DFT results

Within r2SCAN, cobalt at the coincidence-lattice interface of molybdenum (110) with the oxygen-terminated (0001) face of α-quartz SiO2 (most stable site, one solute atom per 1.19 nm², matched at 17:6 surface cells, rotated by 4.7°, SiO2 strained by -0.9% and -4.3%) (remark: an idealized interface, with no sites tried inside the SiO2; the partner has distorted) is found to have a smallest Co-Mo spacing around the Co solute of 2.43 Å, a smallest Co-O spacing around the Co solute of 3.31 Å, a Bader charge of the Co solute of -0.25 e, a Hirshfeld-projected local moment on the Co impurity atom of 1.61 μ_B and a Voronoi cell volume of the Co solute of 16.4 Å3.

interfacial Co in the Mo(110)/Ta-TaN(0001) coincidence interface (Ta-terminated TaN, WC structure type) (most stable site, one solute atom per 1.05 nm², matched at 15:14 surface cells, rotated by 0.4°, TaN strained by 1.4% and -0.7%) was studied in r2SCAN (remark: an idealized interface, with no sites tried inside the TaN), where its smallest Co-Mo spacing around the Co solute equals 2.66 Å, its smallest Co-Ta spacing around the Co solute equals 2.72 Å, its Bader charge of the Co solute equals -0.40 e, its Hirshfeld-projected local moment on the Co impurity atom equals 1.80 μ_B and its Voronoi cell volume of the Co solute equals 15.8 Å3.